Computed values

| compound | space group | method | result |
|---|---|---|---|
| Nb4W3Rh | Pmmm | r²SCAN | formation energy from the elements -0.13 eV per atom |
| Y2Fe3 | Cmce | r²SCAN | mean Bader atomic volume of yttrium 17.1 Å³; mean Bader atomic volume of iron 20.4 Å³ |
| CsBeNpTe3 | P21/m | r2SCAN+rVV10 | Be–Te nearest-neighbor distance 2.42 angstrom; Np–Te nearest-neighbor distance 3.13 angstrom; Cs–Te nearest-neighbor distance 3.78 angstrom |
| NbNi2TeSe2 | P21/m | r2SCAN+rVV10 | 3d orbital population per Ni atom (occupied states) 8.8; centre of gravity of the occupied Ni 3d states with respect to the Fermi energy -1.94 eV; 4d orbital population per Nb atom (occupied states) 4.3; centre of gravity of the occupied Nb 4d states with respect to the Fermi energy -3.04 eV; 5s orbital population per Te atom (occupied states) 1.8; centre of gravity of the occupied Te 5s states with respect to the Fermi energy -11.64 eV |